Computed values

8H-SiC [P6_3mc], biaxially strained by +1.5% in the (10-10) plane by GGA-PBEsol → hole effective mass (harmonic mean over directions) 0.625 mₑ, strain energy per atom 7.680 meV atom⁻¹, direction-averaged in-plane stress σip (positive for tension) 7.806 GPa [experiment: unstrained SiC (α, P63mc): hole mass = 1 m_e (weighted average)]
SnTiBa2O6 [Pmm2] by optB88-vdW → calculated VBM–CBM gap 1.68 eV
Al2TeSe [R3m] by MACE-MPA-0+D3(BJ) (machine-learned potential) (remark: without LO-TO splitting) → ω_max(Γ) 403 1/cm
CuPt-ordered In2PAs [R3m] by GFN1-xTB (tight binding) → elastic constant C44 16.90 GPa, isotropic Poisson ratio (VRH) 0.354, Vickers hardness (empirical model) 2.937 GPa, vL (polycrystal) 4.104 km/s, polycrystalline transverse sound velocity 1.950 km/s, Debye temperature ΘD from the average sound velocity 217.1 K